1. TaDyN2(010) surface in Pnma, #62: r2SCAN work function Φ 3.47 eV
2. GaCa3N3 in P63/m, #176: DD-RSH-CAM with spin-orbit coupling calculated minimum direct energy gap less the fundamental gap with the dielectric-dependent range-separated hybrid DD-RSH-CAM 0.32 eV
3. tantalum pentoxide(100) surface in C2, #5: r2SCAN (remark: perhaps lowered by a distortion) specific surface energy 0.25 J m-2
4. In2TiMg(001) surface in P4/mmm, #123: r²SCAN+rVV10 specific surface energy 0.90 J m-2